Calculated properties

compound	symmetry	experiment	method	modulus of elasticity in shear [GPa]	E [GPa]
Mg2Al2Se5	C2	-	r²SCAN+rVV10	19	51
Fe3O2(BO3)	Pbam	-	r²SCAN+U	63	167
PbCdI4	I4_1/a	-	r²SCAN+rVV10	6	16
HfTiPbN	P-6m2	-	r²SCAN	61	158
RaAg2GeS4	I222	-	r²SCAN+rVV10	17	46
CaY6Nb6O18	R-3	-	r²SCAN	53	141
Cs2Ba4Ag2Au21	R-3m	-	r²SCAN+rVV10	14	39
Ge(SeO4)2	P-3	-	r²SCAN+rVV10	36	84
Mg3ZnTe4	I-42m	-	r²SCAN+rVV10	15	41
NbTcTe	F-43m	-	r²SCAN	64	171
PoO(TeO3)	P2_12_12_1	-	r²SCAN+rVV10	28	71
TiFeB6	Pmn2_1	-	r²SCAN	229	535
Ca2NiIrO6	P2_1/c	-	r²SCAN+U	70	184
TlSc3(BO3)4	R32	-	r²SCAN+rVV10	62	166
Ga3SiCN3	Pm	-	r²SCAN	133	328
Mg2Pt2Ru3IrO16	Imm2	-	r²SCAN	93	246
Mg2CdS3	Cmc2_1	-	r²SCAN	19	53
MgTi7Al8	I4/mmm	-	r²SCAN	77	188
CaFeMoSb2(PO4)6	R3	-	r²SCAN+U	51	123
Ti6C2N3	C2/m	-	r²SCAN	163	395
La2Ti3O9	Cm	-	r²SCAN	87	225
Sr2Zr3N5	P2_1/m	-	r²SCAN	116	277
Hf3TaNi4InSn3	P-42m	-	r²SCAN	85	214
BaSr2(AsO4)2	R-3m	-	r²SCAN	42	108
BaPt3Al2	P6/mmm	-	r²SCAN	61	158
SrMgCdP2	Cm	-	PBEsol	41	99
Y4Ir3	I-43d	-	r²SCAN	27	75
LiSn4Se4S4	F-43m	-	r²SCAN	23	59
BeGaAl2GeN5	C222_1	-	r²SCAN	133	328
GaAs	P42/mnm	GaAs (F-43m): shear modulus 46.6 GPa, Young's modulus 116 GPa	r²SCAN	30	78
Cu4NiPt4IrTe11I4	C2/m	-	r²SCAN+rVV10	17	45
TaPt4	I4/m	-	r²SCAN	95	255